Calculated properties

Formula, Space group, Method, Result
Mg2ZrRh4Ga, P4/mmm, r2SCAN, closest Mg–Rh contact distance 2.65 angstrom; closest Rh–Ga contact distance 2.65 angstrom; closest Zr–Rh contact distance 2.73 angstrom
LaFeNi4, #187, r2SCAN, distance between nearest nickel atoms 2.43 angstrom; closest Fe–Ni contact distance 2.45 angstrom; closest La–Fe contact distance 2.91 angstrom
GdHoO2Se, #156, r2SCAN, closest Ho–O contact distance 2.25 angstrom; closest Gd–O contact distance 2.30 angstrom; closest Ho–Se contact distance 2.96 angstrom
ZrRhGe2, #55, r2SCAN, distance between nearest germanium atoms 2.43 angstrom; closest Rh–Ge contact distance 2.48 angstrom; closest Zr–Ge contact distance 2.76 angstrom
Cs2CeZnO4, #82, r2SCAN, closest Zn–O contact distance 1.97 angstrom; closest Ce–O contact distance 2.11 angstrom; closest Cs–O contact distance 3.06 angstrom
K3Sm2DyS6, #12, r²SCAN+rVV10, closest Dy–S contact distance 2.76 angstrom; closest Sm–S contact distance 2.81 angstrom; closest K–S contact distance 3.16 angstrom
BaTi2F10, #15, r2SCAN, closest Ti–F contact distance 1.81 angstrom; closest Ba–F contact distance 2.74 angstrom
LaNi2Sn, #62, r2SCAN, distance between nearest nickel atoms 2.46 angstrom; closest Ni–Sn contact distance 2.55 angstrom; closest La–Ni contact distance 2.90 angstrom
LiInTe2, Pna21, r²SCAN+rVV10, closest Li–Te contact distance 2.73 angstrom; closest In–Te contact distance 2.79 angstrom
MoPt3Si4, Pnma, r2SCAN, closest Pt–Si contact distance 2.39 angstrom; closest Mo–Si contact distance 2.54 angstrom
Li5SbS4Cl2, #38, r2SCAN, closest Li–Cl contact distance 2.34 angstrom; closest Sb–S contact distance 2.34 angstrom
Ag3ThI8, R-3m, r²SCAN+rVV10, closest Ag–I contact distance 2.88 angstrom; closest Th–I contact distance 3.07 angstrom